Computed values

Compound, Symmetry, Case, Theory, Remark, Result
a-In-Zn-O (cation ratio In:Zn = 1:3), -, "O atom (bonded to 4 Zn; 3.17 Å from the defect) at an O vacancy with one H 2.2 Å away (charge -1; as H on metal; the missing O was bonded to 1 In and 3 Zn; the metals nearest to the vacant site are Zn at 1.6 Å, In at 1.9 Å, Zn at 2.1 Å, Zn at 2.2 Å and Zn at 3.2 Å)", HSE06 on r²SCAN geometries, "such values missed their lab check; a learned potential made the glass; the structure isn't a minimum in HSE06; it may ionize in a larger cell; metals trap two of the electrons, and in HSE06 such forms are almost never as stable as charge +1", quadrupole coupling C_Q of ¹⁷O 3.26 MHz
(10-10)-oriented AlN whose outermost Al atoms each carry one NH2 and whose outermost N atoms each carry one H, -, "C atom (in C9H17N2Zr; bonded to H, 2 C and Zr; one of 5 alike) of the adsorbed product of the step N-H* + ZrCp(NMe2)3 → N-Zr(C5H5)(NMe2)2* + HNMe2, adsorption density 1.08 nm⁻²", HSE06 ΔSCF on r²SCAN+rVV10 geometries, "its lab check passed, but had no case like this; the product may have lower forms", "core-level C 1s binding energy (from the vacuum level of the adsorbate-free surface, calibrated to one measured line) 288.58 eV"
hydroxylated α-Al2O3(1-102) with 4.1 terminal and 4.1 bridging OH per nm², -, "etch step *Al + *OH + HF(g) + HF(g) → *Al-F + HF(g) + H2O(g) (HF turning OH into H2O, with a second HF as the proton's relay), cell area 1.22 nm²", HSE06-D3(BJ)//r²SCAN+rVV10, the saddle covers only a later part of the step, calculated gap of the thin slab with its surface states (at the transition state) 6.12 eV
TaB2, P6/mmm, In_i, DFT-r2SCAN, not checked against measurements; the ideal crystal is unstable in this method; it pushes an atom of B off its site, solution energy (against bulk In) 12.61 eV
a free-standing (100) film of 6 cation layers cut from non-polar orthorhombic (Pbcn) ZrO2, -, "indexed on a 5.0 × 5.6 × 5.2 Å cell, with 1 × (O replaced by NH) on each face per 29 Å² cell", LDA on r²SCAN+rVV10 geometries, not checked against measurements; the Pbcn crystal isn't quite a minimum; it may have no barrier to the lower form; sensitive to the arrangement of H; only metastable, magnitude of the difference between its faces' vacuum levels 0.00 eV
elementary step Al(CH3)ClI* → Al(CH3)Cl* + I* on the Al/Cu-terminated θ-CuAl2(101) surface, -, -, harmonic transition-state theory on rev-vdW-DF2, this method missed its lab check on barriers, "log10 of the forward rate constant in s⁻¹ (200 °C) 11.2; log10 of the forward rate constant in s⁻¹ (300 °C) 11.4; log10 of the forward rate constant in s⁻¹ (400 °C) 11.6; log10 of the backward rate constant in s⁻¹ (300 °C, per site at unit coverages) 10.2; log10 of the reaction probability per collision from the gas (300 °C) 0.0"
amorphous InGaZnO4, -, "H atom (neighbours Zn at 1.72 Å (which has 3 O), In at 1.99 Å (5 O); nearest O at 2.60 and 2.85 Å) at an O vacancy holding one H (charge 0; as H on metal; the missing O was bonded to 3 In and 1 Zn; nearest metals Zn at 1.8 Å, In at 2.2 Å, In at 2.4 Å, In at 2.4 Å and Ga at 3.7 Å)", LAK on r²SCAN geometries, not checked against measurements; a learned potential made the glass; it may ionize in a larger cell; this form is never the stable one in HSE06, isotropic ¹H hyperfine coupling 87 MHz; principal ¹H hyperfine value (smallest in size) 81.0 MHz; principal ¹H hyperfine value (middle in size) 82.0 MHz; principal ¹H hyperfine value (largest in size) 99.0 MHz
ordered Hf0.5Zr0.5O2, Pc, "Ta_Hf–Sr_Hf center, polar orthorhombic phase, Hf and Zr in alternate (001) planes, charge 0, spin 1/2, about C1 symmetry, nucleus: Sr with 8 O at 2.32 to 3.05 Å, part of the defect, 2.33 Å from the atom with the most spin", DD-PBE0 on HSE06 geometries, this charge is never the stable one, net spin on the atom (in its Voronoi cell) 0.021 electrons